Calculated properties

methylated a-SiO2 (SiOCH model) with 2.8 Si-CH3 and 1.4 OH per nm², reaction C4H12NSi* + H2 → C4H13NSi + H* at a full inhibitor layer of bis(dimethylamino)dimethylsilane (bound by SiMe2(NMe2)2 + H* → SiC4H12N* + C2H7N; 0.7 per nm²), surface cell area 1.45 nm²
functional: HSE06-D3(BJ)//r2SCAN+rVV10
remark: r2SCAN+rVV10 missed its lab check on layers' densities and losses; one patch of a glass that a learned potential made; the slab may have a lower form
reaction barrier from the adsorbed state: 2.59 eV
transition-state energy relative to the separated reactants: 2.52 eV
energy of the adsorbed products relative to the separated reactants: 0.95 eV
ΔE_r for non-interacting reactants going to non-interacting products: 1.63 eV
desorption energy of the gaseous by-product: 0.67 eV